Computed values

Crystal, Symmetry, System, Method, Remark, Ionization energy [eV]
PaDyO4, "R-3m, No. 166", (01-12) surface, r2SCAN, 4f levels left out, 6.71